Simulation summary

| Formula | Symmetry | Functional | Atomic volume [Å³/atom] |
|---|---|---|---|
| tetragonal HfZrRuTe | P4/nmm | DFT-r2SCAN | 20.0 |
| CuCdPt2O6 | Cmmm | r2SCAN+rVV10 | 11.3 |
| rhombohedral Bi2SnTe4 | R-3m | HSE06+D3 | 31.9 |
| CsSc2Te4 | P2/m | DFT-r2SCAN | 39.1 |